HSE06 ΔSCF on r2SCAN+rVV10 geometries predicts that a surface Hf atom (bonded to 5 O, and to 2 O of the adsorbate; 1.3 Å below the adsorbate-free surface's top heavy atom) beside reacted CO2 (turned into CH2NO2 (with NH2 from the slab, on Hf)) on aminated (001)-oriented monoclinic HfO2 with surface densities of 3.8 nm⁻² for bridging NH2 and 3.8 nm⁻² for bridging OH (surface coverage 0.95 nm⁻²) (remark: its lab check passed, but had no case like this; the surface is metastable, as it has a lower form; its calibration, in a metal, may not carry over; other products may be lower; less sure for a transition metal in a compound) has a Hf 4f7/2 core-level binding energy (CLBE, from the surface's pre-adsorption vacuum level, aligned to one measured peak) of 20.77 eV.